Simulation summary

dimerized Si(100) (2×1) with a monolayer of H, one on each dimer atom, Cl atom (bonded to Si of the surface) of the adsorbed product of the step Si-H* + MoCl5 → Si-Cl* + MoHCl4, coverage 0.85 per nm² by HSE06 ΔSCF on r2SCAN+rVV10 geometries (remark: the product may have lower forms) → chlorine 2p3/2 ionisation energy referred to the adsorbate-free surface's vacuum level after calibration against a single measured line 203.77 eV